First-principles data

[HSE06] rutile TiO2, oxygen vacancy, charge +1, spin 1/2, about Cs symmetry, nucleus: Ti with 6 O at 1.99 to 2.05 Å, with the most spin (remark: hardly checked against measurements for such a metal; the defect's images may have set the spin's place; much of the isotropic part may be the PAW potential's error; its structure isn't quite that of the measured centre; the orbital term is left out, and may be large): principal titanium-47 hyperfine parameter closest to zero = 11.4 MHz, intermediate-magnitude principal value of the ⁴⁷Ti hyperfine tensor = 21.3 MHz, principal value of A(⁴⁷Ti) with the largest magnitude = 54.9 MHz, core spin-polarisation contribution to the ⁴⁷Ti Fermi contact term = 46.1 MHz
[HSE06] beta-Si3N4, titanium-on-silicon substitution, charge -2, spin 1, about Cs symmetry, nucleus: Ti with 5 N at 1.96 to 2.67 Å, part of the defect and with the most spin (remark: transition-metal guests' couplings missed their lab check; much of the isotropic part may be the PAW potential's error; the orbital term is left out, and may be large): principal titanium-47 hyperfine parameter closest to zero = 22.8 MHz, intermediate-magnitude principal value of the ⁴⁷Ti hyperfine tensor = 29.6 MHz, principal value of A(⁴⁷Ti) with the largest magnitude = 38.5 MHz, core spin-polarisation contribution to the ⁴⁷Ti Fermi contact term = 42.2 MHz
[HSE06] wurtzite GaN, interstitial titanium, charge +3, spin 1/2, about Cs symmetry, nucleus: Ti with 6 N at 1.83 to 2.68 Å and 5 Ga at 2.46 to 2.58 Å, part of the defect and with the most spin (remark: transition-metal guests' couplings missed their lab check; much of the isotropic part may be the PAW potential's error; the orbital term is left out, and may be large): principal titanium-47 hyperfine parameter closest to zero = 23.4 MHz, intermediate-magnitude principal value of the ⁴⁷Ti hyperfine tensor = 27.2 MHz, principal value of A(⁴⁷Ti) with the largest magnitude = 69.5 MHz, core spin-polarisation contribution to the ⁴⁷Ti Fermi contact term = 52.2 MHz
[HSE06] 4H-SiC in P63mc, Ti on Si's site next to a vacancy of C, 4H polytype, charge -1, spin 1/2, on the hexagonal site of C and the quasi-cubic site of Si, about Cs symmetry, nucleus: Ti with 3 C at 2.07 to 2.19 Å and 1 Si at 2.63 Å, part of the defect and with the most spin (remark: transition-metal guests' couplings missed their lab check; much of the isotropic part may be the PAW potential's error; the orbital term is left out, and may be large): principal titanium-47 hyperfine parameter closest to zero = 3.59 MHz, intermediate-magnitude principal value of the ⁴⁷Ti hyperfine tensor = 13.1 MHz, principal value of A(⁴⁷Ti) with the largest magnitude = -17.5 MHz, core spin-polarisation contribution to the ⁴⁷Ti Fermi contact term = 12.8 MHz